First-principles data

| Formula | Space group | Functional | Density [g cm⁻³] | Decomposition energy (negative if stable) [meV atom⁻¹] | Cohesive energy Ec [eV per atom] |
|---|---|---|---|---|---|
| Mo(NH3)F6 | Cm | r2SCAN+rVV10 | 3.23 | 37 | 4.02 |